Computed values

[r2SCAN] Pb₃ZrHf₂O₉ (lead zirconium hafnium oxide) [P4/mmm]: formation energy per atom = -2.79 eV atom⁻¹
[r2SCAN] CuPbP₂ (copper lead phosphide) [I-42d] (remark: doubtful: it includes the strain energy of another functional's geometry): formation energy per atom = 0.11 eV atom⁻¹
[PBE] Fe-Hg compound FeHg₁₃ [C2/m] (remark: doubtful: it includes the strain energy of another functional's geometry): formation energy per atom = 0.17 eV atom⁻¹
[PET-OMAD-S (machine-learned potential)] YGa₂AlN₄ (yttrium gallium aluminum nitride) [P3m1]: formation energy per atom = -0.92 eV atom⁻¹
[LDA] ZrTa₇Si₈ (zirconium tantalum silicide) [Pmmm] (remark: doubtful: it includes the strain energy of another functional's geometry): formation energy per atom = -0.32 eV atom⁻¹
[MACE-MPA-0 (machine-learned potential)] monoclinic Cr3Se4 [C2/m]: formation energy per atom = -0.50 eV atom⁻¹
[PBEsol] MgCdZn₂O₄ (magnesium cadmium zinc oxide) [Pm]: formation energy per atom = -1.66 eV atom⁻¹
[MACE-MPA-0 (machine-learned potential)] La₂FeSnS₆ (lanthanum iron tin sulfide) [Fm-3m]: formation energy per atom = -0.95 eV atom⁻¹